{"compound": "parallel bilayer of boron phosphide on WS2 midway between AbA Bc and AbA Ca stacking", "system": "stacking listed bottom to top, anions in uppercase, layers strained to a common in-plane lattice constant", "method": "optB86b-vdW", "remark": "not checked against measurements; sensitive to the choice of valence shells", "energy relative to AbA Bc stacking [meV per unit cell]": 27.20, "distance from the top atomic plane of the lower layer to the bottom atomic plane of the upper layer [Å]": 3.466}
{"compound": "parallel bilayer of boron phosphide on MoS2 midway between AbA Bc and AbA Ca stacking", "system": "stacking listed bottom to top, anions in uppercase, layers strained to a common in-plane lattice constant", "method": "rev-vdW-DF2 in Quantum ESPRESSO on VASP's geometries", "remark": "not checked against measurements; sensitive to the choice of valence shells", "energy relative to AbA Bc stacking [meV per unit cell]": 26.69}